Relaxed structures from a DFT study of an O vacancy near the interface of orthorhombic HfO2(100) on amorphous SiO2

They can include metastable forms and reference structures, such as a clean host or a free molecule. Learned potentials proposed many of the starting structures, and made any amorphous part.

A periodic cell (Hf50O173Si37, charge +1, net moment 1 μB), relaxed in r2SCAN:
260
Lattice="11.2608 0 0 0.0512 11.2991 0 0 0 25.829" pbc="T T T"
O 11.147 10.236 0.02
O 6.693 1.08 0.145
O 2.856 6.017 0.167
O 4.926 7.648 0.204
O 9.257 1.904 0.305
O 0.322 6.752 0.32
O 7.227 8.838 0.265
O 2.437 10.915 0.379
O 4.835 4.124 0.455
Hf 2.412 1.838 0.929
Hf 9.066 4.106 0.947
Hf 1.074 4.941 0.926
Hf 3.535 9.286 1.059
Hf 11.246 8.576 1.156
Hf 6.8 10.685 1.238
Hf 4.612 5.884 1.266
Hf 10.425 0.611 1.423
Hf 5.881 2.782 1.369
Hf 8.19 7.368 1.389
O 8.751 10.692 1.745
O 4.228 1.574 1.784
O 10.861 3.671 1.836
O 6.549 6.159 1.874
O 1.843 8.415 1.886
O 0.953 1.08 2.433
O 7.684 3.308 2.436
O 2.024 3.39 2.431
O 5.33 10.049 2.399
O 9.897 7.885 2.531
O 8.858 5.576 2.571
O 4.154 7.876 2.626
O 6.483 1.005 2.735
O 3.265 5.551 2.68
O 10.996 10.178 2.651
O 0.735 6.078 2.944
O 7.481 8.605 2.994
O 3.035 10.656 3.016
O 9.771 1.6 3.132
O 5.312 3.925 3.085
Hf 4.606 0.508 3.592
Hf 0.273 2.833 3.592
Hf 7.033 5.079 3.645
Hf 2.421 7.275 3.587
Hf 9.229 9.639 3.672
Hf 5.628 8.55 3.946
Hf 1.279 10.808 3.931
Hf 7.927 1.804 4.024
Hf 3.43 4.034 4.018
Hf 10.269 6.26 3.994
O 3.464 1.931 4.467
O 10.299 4.197 4.525
O 5.804 6.487 4.479
O 1.256 8.718 4.489
O 8.098 11.049 4.547
O 0.514 1.253 4.977
O 9.528 8.057 5.026
O 5.036 10.312 5.014
O 7.285 3.545 5.086
O 2.733 5.79 5.119
O 1.663 3.515 5.225
O 8.435 5.795 5.196
O 3.924 8.04 5.229
O 10.684 10.29 5.202
O 6.159 1.283 5.316
O 4.654 4.235 5.738
O 0.159 6.481 5.729
O 6.918 8.793 5.679
O 2.408 11.021 5.73
O 9.138 2.01 5.822
Hf 0.087 8.557 6.235
Hf 2.274 1.773 6.263
Hf 9.083 4.071 6.294
Hf 4.555 6.317 6.259
Hf 6.819 10.842 6.273
Hf 10.343 0.548 6.464
Hf 1.371 5.104 6.647
Hf 8.087 7.393 6.561
Hf 3.628 9.624 6.579
Hf 5.844 2.861 6.657
O 6.398 6.194 7.105
O 1.914 8.488 7.114
O 4.099 1.735 7.161
O 10.896 3.939 7.194
O 8.645 10.844 7.171
O 0.69 1.209 7.575
O 9.857 7.934 7.614
O 5.365 10.204 7.634
O 3.158 5.632 7.691
O 7.656 3.386 7.761
O 8.746 5.667 7.813
O 4.264 7.943 7.832
O 11.002 10.168 7.763
O 2.012 3.372 7.916
O 6.466 1.148 7.964
O 0.769 6.226 8.342
O 7.493 8.554 8.309
O 3.023 10.809 8.337
O 5.264 3.923 8.433
Hf 9.187 9.711 8.842
Hf 4.674 0.637 8.917
Hf 6.926 5.217 8.897
Hf 2.5 7.404 8.861
Hf 0.255 2.943 8.964
Hf 1.187 10.792 9.124
Hf 10.17 6.412 9.158
Hf 3.44 4.043 9.339
Hf 5.674 8.684 9.268
Hf 7.777 1.953 9.402
O 1.201 8.741 9.627
O 5.673 6.583 9.672
O 10.264 4.345 9.805
O 8.272 11.268 9.913
O 3.494 1.958 9.963
O 0.573 1.239 10.071
O 2.715 5.827 10.245
O 9.555 8.152 10.203
O 5.119 10.449 10.23
O 10.658 10.347 10.316
O 7.233 3.738 10.438
O 8.375 5.969 10.367
O 3.865 8.182 10.5
O 6.144 1.472 10.612
O 1.584 3.548 10.591
O 6.976 8.948 10.93
O 11.249 6.554 11.002
O 9.118 2.227 11.07
O 4.612 4.298 11.056
O 2.226 10.83 11.086
Hf 4.434 6.402 11.428
Hf 0.121 8.649 11.413
Hf 2.152 1.554 11.492
Hf 9.003 4.29 11.473
Hf 9.946 0.429 11.626
Hf 6.689 10.924 11.661
Hf 1.226 5.283 11.847
Hf 8.207 7.554 11.817
Hf 5.874 3.079 12.145
O 6.354 6.355 12.136
O 1.819 8.215 12.258
Hf 3.335 9.489 12.272
O 10.807 3.999 12.487
O 8.427 11.084 12.545
O 0.274 1.497 12.577
O 3.009 5.806 12.824
O 3.462 1.017 12.917
O 9.865 8.177 12.855
O 10.954 10.308 12.886
O 8.757 5.809 12.956
O 6.069 1.279 13.11
O 4.601 7.748 13.133
O 5.166 10.367 13.053
O 1.887 3.291 13.234
O 7.459 3.804 13.223
Si 0.272 2.883 13.391
Si 6.084 7.23 13.549
O 7.268 8.28 13.506
O 4.522 3.439 13.598
Si 4.77 0.522 13.76
O 0.791 5.87 13.755
Si 10.316 9.28 13.99
Si 7.811 5.16 14.135
O 2.716 9.871 14.133
Si 2.272 6.129 14.311
Si 3.134 3.513 14.384
O 6.474 6.018 14.598
O 10.982 2.693 14.845
O 0.332 8.718 14.787
Si 1.899 8.931 15.15
O 9.187 9.618 15.096
O 2.851 4.885 15.175
O 2.565 7.449 15.161
O 4.734 0.681 15.381
O 2.819 2.335 15.449
O 8.704 4.988 15.458
O 0.382 0.303 15.94
Si 11.018 1.767 16.172
Si 4.068 1.832 16.35
O 9.497 7.364 16.401
O 5.002 3.17 16.501
O 9.467 1.56 16.574
Si 9.194 8.952 16.595
Si 9.402 5.782 16.701
O 1.828 9.534 16.666
O 10.798 5.027 17.032
Si 0.59 10.472 17.12
O 7.455 3.101 17.24
O 0.549 2.629 17.285
O 7.77 9.154 17.391
O 10.442 9.671 17.363
Si 6.001 3.606 17.702
Si 8.64 2.187 17.81
O 3.655 1.393 17.857
Si 11.047 3.811 18.091
O 6.068 5.179 18.109
O 8.612 5.583 18.078
O 0.931 11.29 18.474
O 7.977 0.985 18.649
O 9.681 3.11 18.654
Si 7.054 8.917 18.86
O 5.539 2.771 19.005
Si 7.313 5.817 18.973
O 5.438 9.057 19.142
Si 4.243 1.86 19.316
O 0.677 4.305 19.317
O 7.293 7.387 19.272
O 1.254 6.892 19.661
Si 8.405 0.106 19.931
O 7.768 9.951 19.877
Si 0.323 10.938 19.931
O 10.037 11.285 19.969
O 4.728 0.557 20.114
O 0.512 9.357 20.074
Si 1.155 5.425 20.344
O 3.279 2.666 20.361
O 7.457 5.063 20.389
O 3.057 8.732 20.377
Si 1.527 8.225 20.548
Si 4.667 8.783 20.566
O 2.625 5.109 20.907
O 0.974 0.47 21.107
O 7.981 0.905 21.246
O 5.074 4.364 21.166
O 5.162 7.426 21.308
Si 3.564 3.912 21.396
O 0.17 5.499 21.634
Si 4.689 0.181 21.692
Si 6.573 4.624 21.664
O 5.056 9.909 21.672
O 1.075 7.914 22.081
O 3.258 0.445 22.334
O 7.211 3.272 22.252
Si 7.231 1.676 22.408
Si 1.688 0.673 22.522
O 5.743 1.065 22.542
O 6.48 5.773 22.808
Si 0.441 6.595 22.799
Si 5.442 7.019 22.852
O 3.388 3.678 23.001
O 1.397 2.147 23.13
O 4.065 6.688 23.625
O 1.234 10.891 23.635
O 10.34 6.745 23.651
O 6.156 8.219 23.708
O 8.086 1.413 23.766
O 1.591 6.179 23.846
Si 2.526 2.85 24.096
Si 2.798 6.941 24.631
O 3.324 1.737 24.938
O 2.62 8.47 25.14
Si 10.13 6.42 25.235
Si 5.861 8.68 25.206
Si 1.138 11.074 25.217
Si 7.891 1.923 25.255
O 1.882 3.574 25.464
O 10.622 4.765 25.494
O 7.397 3.421 25.628
O 5.188 10.103 25.602
O 0.584 1.242 25.748
O 8.586 5.876 25.795
O 9.63 7.971 25.82

A periodic cell (Hf50O173Si37, charge +2), relaxed in r2SCAN:
260
Lattice="11.2608 0 0 0.0512 11.2991 0 0 0 25.829" pbc="T T T"
O 11.141 10.231 0.007
O 6.692 1.07 0.155
O 2.852 6.007 0.162
O 4.927 7.643 0.191
O 9.253 1.891 0.311
O 0.318 6.73 0.312
O 7.228 8.823 0.264
O 2.433 10.901 0.369
O 4.827 4.099 0.485
Hf 2.423 1.823 0.918
Hf 9.069 4.087 0.945
Hf 1.071 4.921 0.909
Hf 3.533 9.267 1.034
Hf 11.251 8.562 1.127
Hf 4.613 5.88 1.245
Hf 6.803 10.668 1.231
Hf 10.431 0.598 1.411
Hf 5.89 2.762 1.383
Hf 8.193 7.346 1.377
O 8.753 10.674 1.747
O 4.236 1.551 1.791
O 10.865 3.651 1.837
O 6.548 6.13 1.878
O 1.843 8.399 1.884
O 0.96 1.061 2.422
O 2.034 3.373 2.442
O 5.346 10.036 2.404
O 7.699 3.289 2.454
O 9.908 7.864 2.514
O 8.864 5.556 2.571
O 4.162 7.862 2.61
O 11.004 10.155 2.629
O 3.307 5.526 2.692
O 6.5 0.986 2.752
O 0.751 6.05 2.94
O 7.488 8.579 2.992
O 3.051 10.634 3.009
O 9.781 1.578 3.144
O 5.331 3.865 3.128
Hf 4.614 0.491 3.585
Hf 0.284 2.816 3.581
Hf 7.036 5.056 3.646
Hf 2.432 7.247 3.564
Hf 9.23 9.615 3.642
Hf 5.631 8.532 3.933
Hf 1.293 10.774 3.895
Hf 7.939 1.789 4.033
Hf 3.443 4.005 4.022
Hf 10.277 6.24 3.975
O 3.457 1.897 4.485
O 10.314 4.179 4.536
O 5.814 6.47 4.485
O 1.28 8.684 4.482
O 8.142 11.038 4.573
O 0.53 1.218 4.95
O 9.536 8.03 5.012
O 5.039 10.296 5.013
O 7.301 3.529 5.12
O 2.741 5.767 5.124
O 1.665 3.487 5.244
O 8.442 5.779 5.189
O 3.934 8.019 5.22
O 10.707 10.233 5.154
O 6.181 1.26 5.34
O 0.161 6.452 5.73
O 6.929 8.786 5.672
O 2.384 10.994 5.734
O 4.665 4.215 5.759
O 9.168 2.007 5.858
Hf 0.106 8.52 6.213
Hf 2.261 1.739 6.258
Hf 9.103 4.071 6.292
Hf 4.566 6.298 6.254
Hf 6.823 10.815 6.278
Hf 10.351 0.485 6.365
Hf 8.098 7.376 6.541
Hf 1.389 5.093 6.642
Hf 3.626 9.597 6.554
Hf 5.861 2.842 6.664
O 6.408 6.176 7.113
O 1.923 8.46 7.107
O 4.089 1.738 7.151
O 10.896 3.929 7.239
O 8.657 10.893 7.183
O 0.554 1.272 7.58
O 9.858 7.936 7.601
O 5.342 10.196 7.63
O 3.179 5.62 7.702
O 11.01 10.165 7.728
O 7.724 3.339 7.824
O 8.755 5.667 7.808
O 4.271 7.937 7.831
O 2.045 3.373 7.934
O 6.422 1.135 7.994
O 0.788 6.219 8.34
O 7.493 8.579 8.285
O 2.984 10.832 8.306
O 5.311 3.894 8.46
Hf 9.186 9.707 8.822
Hf 4.615 0.62 8.9
Hf 6.943 5.221 8.902
Hf 2.511 7.401 8.863
Hf 0.353 3.008 9.004
Hf 10.189 6.423 9.145
Hf 1.162 10.792 9.116
Hf 5.676 8.69 9.262
Hf 3.485 4.057 9.357
Hf 7.628 1.956 9.485
O 1.206 8.752 9.619
O 5.688 6.586 9.675
O 10.311 4.38 9.805
O 8.293 0.036 9.859
O 3.483 1.961 9.96
O 0.555 1.262 10.053
O 9.559 8.159 10.19
O 5.116 10.457 10.234
O 2.727 5.836 10.254
O 10.659 10.351 10.298
O 8.393 5.972 10.352
O 7.206 3.763 10.511
O 3.874 8.188 10.496
O 1.615 3.568 10.598
O 6.1 1.475 10.683
O 9.2 2.264 10.885
O 7.008 8.987 10.903
O 11.254 6.575 10.998
O 4.608 4.305 11.086
O 2.219 10.845 11.08
Hf 4.434 6.414 11.442
Hf 0.115 8.661 11.41
Hf 2.154 1.555 11.505
Hf 9.013 4.31 11.451
Hf 9.946 0.458 11.581
Hf 6.644 10.905 11.716
Hf 8.214 7.564 11.804
Hf 1.226 5.312 11.865
O 6.36 6.383 12.134
Hf 5.859 3.109 12.233
O 1.816 8.222 12.248
Hf 3.323 9.492 12.276
O 10.807 4.015 12.479
O 8.402 11.197 12.509
O 0.267 1.521 12.554
O 3.01 5.829 12.843
O 9.858 8.194 12.846
O 3.453 1.046 12.93
O 8.761 5.824 12.938
O 10.918 10.331 12.862
O 4.605 7.772 13.132
O 5.143 10.386 13.082
O 6.045 1.3 13.169
O 1.877 3.313 13.248
O 7.476 3.816 13.255
Si 0.264 2.897 13.391
Si 6.095 7.265 13.545
O 7.26 8.339 13.465
O 4.504 3.483 13.649
Si 4.741 0.54 13.801
O 0.782 5.905 13.754
Si 10.303 9.303 13.985
Si 7.836 5.185 14.143
O 2.7 9.897 14.122
Si 2.26 6.157 14.327
Si 3.104 3.539 14.422
O 6.509 6.066 14.595
O 10.949 2.698 14.83
O 0.328 8.745 14.763
O 9.171 9.633 15.086
O 2.812 4.912 15.202
O 2.563 7.484 15.159
Si 1.888 8.961 15.151
O 4.689 0.682 15.416
O 2.793 2.35 15.47
O 8.734 5.009 15.454
O 0.362 0.319 15.929
Si 10.992 1.78 16.168
Si 4.036 1.847 16.383
O 9.499 7.386 16.393
O 4.976 3.179 16.52
O 9.445 1.574 16.574
Si 9.18 8.97 16.593
Si 9.411 5.807 16.711
O 1.813 9.56 16.661
O 10.807 5.06 17.049
Si 0.572 10.496 17.118
O 7.438 3.115 17.243
O 0.534 2.647 17.265
O 7.753 9.16 17.383
O 10.427 9.693 17.355
Si 5.985 3.615 17.717
Si 8.627 2.207 17.815
O 3.623 1.407 17.884
Si 11.048 3.825 18.091
O 6.053 5.188 18.121
O 8.596 5.601 18.068
O 0.864 0.013 18.469
O 9.675 3.133 18.648
O 7.973 1.006 18.659
Si 7.043 8.924 18.858
O 5.527 2.774 19.016
Si 7.304 5.828 18.976
O 5.427 9.059 19.138
Si 4.233 1.865 19.338
O 0.696 4.295 19.312
O 7.289 7.397 19.277
O 1.255 6.891 19.656
Si 8.401 0.114 19.932
O 7.759 9.962 19.867
Si 0.318 10.943 19.927
O 10.033 11.287 19.973
O 4.725 0.557 20.122
O 0.514 9.362 20.059
Si 1.161 5.423 20.338
O 3.274 2.666 20.388
O 7.458 5.065 20.387
O 3.052 8.733 20.383
Si 1.521 8.225 20.542
Si 4.661 8.782 20.564
O 2.628 5.117 20.917
O 0.98 0.472 21.099
O 5.076 4.368 21.172
O 7.981 0.901 21.253
O 5.156 7.42 21.301
Si 3.567 3.921 21.407
O 0.166 5.491 21.621
Si 4.692 0.175 21.698
Si 6.578 4.624 21.663
O 5.061 9.902 21.673
O 1.06 7.912 22.074
O 3.262 0.431 22.345
O 7.213 3.272 22.256
Si 7.228 1.676 22.409
Si 1.691 0.667 22.513
O 5.742 1.062 22.549
O 6.484 5.773 22.809
Si 0.434 6.587 22.784
Si 5.443 7.015 22.842
O 3.395 3.687 23.014
O 1.406 2.139 23.13
O 4.067 6.685 23.625
O 10.333 6.723 23.642
O 1.228 10.884 23.624
O 6.158 8.217 23.697
O 8.083 1.41 23.77
O 1.583 6.171 23.838
Si 2.536 2.84 24.091
Si 2.792 6.928 24.617
O 3.335 1.728 24.939
O 2.609 8.455 25.139
Si 10.126 6.399 25.222
Si 5.866 8.673 25.194
Si 1.135 11.067 25.203
Si 7.887 1.913 25.257
O 1.888 3.557 25.466
O 10.619 4.742 25.491
O 7.391 3.408 25.646
O 5.192 10.094 25.602
O 0.587 1.234 25.745
O 8.585 5.855 25.793
O 9.627 7.952 25.808

A periodic cell (Hf50O173Si37, charge +2), relaxed in r2SCAN:
260
Lattice="11.2608 0 0 0.0512 11.2991 0 0 0 25.829" pbc="T T T"
O 9.623 7.948 0.017
O 11.152 10.206 0.051
O 6.698 1.04 0.164
O 2.84 5.99 0.19
O 4.916 7.626 0.222
O 9.26 1.858 0.313
O 0.306 6.72 0.348
O 7.219 8.808 0.281
O 2.438 10.889 0.404
O 4.837 4.09 0.461
Hf 2.413 1.805 0.937
Hf 9.067 4.067 0.946
Hf 1.066 4.905 0.93
Hf 3.53 9.256 1.074
Hf 11.242 8.544 1.182
Hf 4.608 5.851 1.265
Hf 6.802 10.649 1.262
Hf 10.426 0.575 1.442
Hf 5.881 2.742 1.368
Hf 8.187 7.345 1.404
O 4.227 1.538 1.801
O 8.755 10.656 1.774
O 10.859 3.636 1.852
O 6.542 6.137 1.886
O 1.837 8.384 1.91
O 7.683 3.272 2.437
O 2.026 3.359 2.439
O 5.322 10.018 2.42
O 0.951 1.048 2.475
O 8.86 5.542 2.578
O 4.152 7.85 2.644
O 9.893 7.858 2.558
O 3.269 5.53 2.689
O 10.997 10.149 2.701
O 6.481 0.965 2.752
O 0.737 6.05 2.963
O 7.483 8.583 3.018
O 9.773 1.566 3.148
O 5.313 3.893 3.086
O 3.017 10.624 3.062
Hf 4.596 0.466 3.602
Hf 0.275 2.789 3.604
Hf 7.035 5.043 3.629
Hf 2.415 7.255 3.595
Hf 9.24 9.613 3.708
Hf 7.932 1.759 4.024
Hf 3.429 4.002 4.001
Hf 10.271 6.232 3.994
Hf 5.627 8.519 3.951
Hf 1.26 10.792 3.99
O 3.475 1.9 4.484
O 10.299 4.163 4.531
O 5.804 6.45 4.485
O 1.242 8.694 4.521
O 8.088 11.003 4.576
O 9.537 8.026 5.047
O 5.05 10.275 5.042
O 0.506 1.24 5.061
O 7.287 3.507 5.077
O 2.742 5.756 5.12
O 1.667 3.49 5.212
O 8.431 5.761 5.192
O 3.92 8.009 5.24
O 6.164 1.243 5.335
O 10.672 10.288 5.317
O 4.657 4.189 5.74
O 0.158 6.453 5.742
O 6.918 8.747 5.705
O 9.127 1.956 5.814
O 2.44 10.989 5.76
Hf 4.573 6.272 6.233
Hf 2.288 1.747 6.26
Hf 9.081 4.023 6.257
Hf 0.081 8.537 6.26
Hf 6.843 10.8 6.275
Hf 10.324 0.567 6.646
Hf 5.855 2.824 6.637
Hf 1.377 5.065 6.619
Hf 8.098 7.352 6.552
Hf 3.643 9.591 6.587
O 6.405 6.153 7.11
O 1.917 8.465 7.141
O 4.129 1.664 7.18
O 10.9 3.899 7.181
O 8.627 10.739 7.264
O 0.84 1.078 7.65
O 9.861 7.888 7.628
O 7.63 3.371 7.736
O 3.167 5.584 7.678
O 5.402 10.149 7.675
O 8.755 5.604 7.793
O 4.289 7.885 7.821
O 2.006 3.329 7.884
O 10.986 10.126 7.924
O 6.526 1.09 7.986
O 0.787 6.181 8.344
O 7.517 8.465 8.339
O 5.266 3.883 8.428
O 3.079 10.692 8.405
O 9.74 1.663 8.526
Hf 2.529 7.344 8.83
Hf 4.708 0.603 8.895
Hf 0.202 2.838 8.904
Hf 6.935 5.156 8.874
Hf 9.193 9.63 8.922
Hf 10.176 6.304 9.102
Hf 5.686 8.601 9.232
Hf 1.244 10.727 9.198
Hf 7.875 1.931 9.344
Hf 3.438 4 9.275
O 5.685 6.527 9.673
O 1.269 8.674 9.681
O 10.249 4.245 9.812
O 3.503 1.92 9.885
O 0.567 1.177 10.188
O 2.734 5.767 10.226
O 9.611 8.033 10.168
O 8.365 11.207 10.207
O 5.144 10.388 10.302
O 7.249 3.679 10.427
O 8.379 5.91 10.361
O 3.903 8.118 10.496
O 6.118 1.401 10.573
O 1.617 3.459 10.552
O 10.777 10.22 10.559
O 7.071 8.968 10.862
O 11.264 6.424 10.98
O 4.608 4.234 11.059
O 2.384 10.873 11.126
O 9.009 2.188 11.229
Hf 4.455 6.336 11.425
Hf 0.181 8.403 11.409
Hf 10.168 0.613 11.492
Hf 2.298 1.576 11.493
Hf 9.005 4.269 11.509
Hf 6.652 10.915 11.524
Hf 1.275 5.14 11.781
Hf 8.222 7.528 11.755
O 6.38 6.383 12.129
Hf 5.885 3.046 12.152
Hf 3.451 9.459 12.235
O 1.875 8.261 12.296
O 10.846 3.852 12.433
O 0.458 1.39 12.694
O 9.798 8.48 12.729
O 3.811 1.289 12.79
O 2.961 5.85 12.778
O 8.832 5.863 12.967
O 5.222 10.414 13.042
O 6.357 1.22 13.107
O 4.615 7.749 13.141
O 9.52 10.984 13.083
O 1.968 3.337 13.211
O 7.473 3.883 13.197
Si 0.37 2.843 13.417
O 7.273 8.365 13.407
Si 6.119 7.282 13.529
O 0.702 5.831 13.631
Si 4.959 0.593 13.743
O 4.643 3.613 13.663
Si 9.917 9.633 13.91
O 2.784 10.032 14.036
Si 7.859 5.214 14.143
Si 2.139 6.214 14.22
O 0.235 9.455 14.245
Si 3.211 3.658 14.388
O 6.555 6.118 14.602
O 11.068 2.78 14.87
Si 1.728 9.18 14.901
O 2.196 7.621 14.956
O 2.81 5.04 15.128
O 8.975 9.535 15.194
O 4.829 0.81 15.345
O 2.885 2.449 15.417
O 8.73 5.009 15.474
O 0.278 0.382 15.961
Si 10.98 1.861 16.198
Si 4.113 1.927 16.339
O 9.591 7.354 16.434
O 9.411 1.728 16.537
O 5.002 3.285 16.544
O 1.627 9.568 16.473
Si 9.136 8.895 16.676
Si 9.405 5.782 16.751
O 10.779 5.014 17.11
Si 0.491 10.521 17.101
O 0.534 2.636 17.348
O 7.438 3.204 17.311
O 10.353 9.721 17.367
O 7.725 9.018 17.485
O 3.675 1.43 17.819
Si 8.608 2.251 17.838
Si 5.98 3.684 17.778
O 8.565 5.655 18.102
Si 11.036 3.805 18.174
O 6.034 5.245 18.224
O 0.929 11.245 18.474
O 7.967 0.993 18.607
O 9.66 3.119 18.726
O 5.527 2.779 19.033
Si 7.025 8.88 18.969
Si 7.313 5.839 19.077
O 5.402 8.993 19.178
Si 4.228 1.863 19.312
O 0.689 4.274 19.384
O 7.316 7.388 19.486
O 1.228 6.87 19.69
Si 8.384 0.141 19.915
O 7.709 10.003 19.905
Si 0.295 10.912 19.932
O 10.015 11.29 19.933
O 4.687 0.54 20.092
O 0.446 9.326 20.078
O 3.265 2.67 20.356
O 7.484 5.001 20.441
Si 1.16 5.412 20.393
O 3.002 8.737 20.39
Si 1.478 8.213 20.567
Si 4.608 8.754 20.594
O 2.638 5.115 20.942
O 0.948 0.425 21.12
O 7.995 0.985 21.212
O 5.083 4.335 21.201
O 5.082 7.397 21.344
Si 3.565 3.899 21.412
Si 4.667 0.169 21.675
Si 6.575 4.602 21.717
O 0.168 5.477 21.674
O 5.02 9.894 21.674
O 1.038 7.91 22.104
O 3.244 0.447 22.33
Si 7.226 1.665 22.42
O 7.197 3.266 22.353
Si 1.671 0.645 22.531
O 5.742 1.039 22.509
O 6.474 5.777 22.83
Si 0.42 6.587 22.826
Si 5.414 7.002 22.878
O 3.374 3.645 23.011
O 1.374 2.115 23.145
O 4.055 6.649 23.671
O 10.316 6.73 23.674
O 6.124 8.216 23.718
O 1.237 10.861 23.654
O 8.074 1.345 23.774
O 1.57 6.173 23.874
Si 2.512 2.817 24.102
Si 2.782 6.919 24.657
O 3.314 1.707 24.948
O 2.607 8.448 25.169
Si 5.849 8.66 25.223
Si 1.141 11.042 25.236
Si 7.895 1.874 25.259
Si 10.117 6.394 25.255
O 1.874 3.543 25.473
O 10.616 4.735 25.502
O 7.402 3.375 25.629
O 5.18 10.081 25.633
O 0.586 1.209 25.776
O 8.579 5.848 25.814
